Simulation summary

At the HSE06 level, Y$_{2}$Co$_{2}$Ge$_{2}$C (space group C2/m) shows a computed band gap of 0.0 eV.
According to r2SCAN, Ta$_{2}$V$_{3}$Mo (space group R$\bar{3}$m) has an absorption cross section per unit volume of a small sphere in water from 400 to 700 nm of 8.6 μm²/μm³ and an absorption cross section per unit volume of a small sphere in water from 700 to 1350 nm of 2.6 μm²/μm³.